DFT results

Crystal & Space group & Case & Method & Remark & Result \\
\hline
RuCp2 adsorbed on bare NiSi(010), in the setting Pnma, whose b is the shortest axis & - & coverage 0.89 per nm², intact & rev-vdW-DF2 & not checked against measurements; may include a relaxation of the slab itself; partly dissociated, with a bond stretched by over 18%; the thin slab distorts; the surface is metastable, as it has a lower form & adsorbate binding energy E_b (more negative = stronger binding) -1.95 eV \\
wurtzite AlN with Mg on 16.7% of the cation sites and Zr on 16.7% of the cation sites & - & (0001) film at -2% biaxial strain, one quasi-random Al32Mg8Zr8N48 cell, lowest unconstrained path found for polarization reversal in 48 formula units & DFT-r2SCAN & not checked against measurements & ΔE_sw (switching barrier) 66.4 meV per formula unit \\
amorphous phase of La2Si2O7 & - & reaction Si-O + HBr → Si-Br + H-O of one molecule with one Si-O bond, at one 1.66 Å bond picked as typical, with the attacked Si bonded to 4 O, and the leaving O to 2 Si at an angle of 118° to the bond & PBE0-D3(BJ) on r²SCAN+rVV10 geometries & a learned potential made the glass; the highest of 3 saddles; a higher saddle may lie on the way & theoretical HOMO–LUMO gap of the transition-state cell at Γ 6.72 eV \\
polar o-Hf0.5Zr0.5O2 with 6.25% of the cations replaced by Sn & - & (111) film at +2% biaxial strain, one quasi-random Hf15Zr15Sn2O64 cell, single domain, axis 1 the long one and 3 along the polarization as counted from fluorite & DFT-PBEsol & not checked against measurements & clamped-film piezoelectric coefficient d33,f along the film normal -1.78 pm/V \\
C diffusion into the Al-terminated Al3Ti(110) surface & - & 1.4 C atoms/nm², from its most stable site up to 2.15 Å deep to that 2.15 to 5 Å deep & rev-vdW-DF2 & not checked against measurements; a whole plane shifted sideways, so it may depend on the slab's size & ZPE-uncorrected overall barrier 2.10 eV; zero-point energy (ZPE) contribution to the activation barrier -0.03 eV; ν_0(300 °C) 9.7e+12 s⁻¹ \\
β-gallium oxide & C2/m & Br atom occupying an O lattice site, charge +1, on the O site with 3 Ga at 1.84 to 1.94 Å & DFT-r2SCAN & such values missed their lab check, which had only other elements & initial-state Ga 2p core-level binding-energy shift relative to the perfect crystal (single atom 2.4 Å from the defect center, lower value of the 2 inequivalent sites at that distance) 0.77 eV; Ga 2p BE(defective) − BE(pristine), initial state only, single atom, higher-valued of 2 kinds of site at 2.4 Å from the defect centre 1.17 eV; initial-state Ga 2p core-level binding energy shift relative to the pristine crystal for an atom 2.5 Å from the defect center 0.77 eV; ΔE_B(Ga 2p) relative to the perfect crystal (initial state, mean of 2 atoms 3.1 Å from the defect centre) 0.36 eV \\
adsorbate-free Ge(100) with buckled Ge-Ge dimers in a p(2×2) arrangement & - & C atom (bonded to 3 H and Si; one of 3 alike) of intact adsorbed SiHMe3, coverage 0.78 per nm² & HSE06 ΔSCF on r²SCAN+rVV10 geometries & not checked against measurements & core-level C 1s binding-energy shift (relative to C bonded to 3 H and Si in gaseous SiHMe3) -0.75 eV \\
diffusion of the Ir vacancy along the coincidence interface of IrAl(110) with O-terminated α-quartz SiO2(0001) & - & matched at 10:6 surface cells, rotated by 0°, SiO2 strained by 1.4% and -0.6% & DFT-r2SCAN & this method missed its lab check; an idealized interface & point-defect segregation energy from bulk IrAl (negative if exothermic) -0.31 eV \\